{"compound": "ilmenite TiFeO3", "method": "GGA-PBE", "total magnetic moment per atom [Bohr magnetons per atom]": 0.80}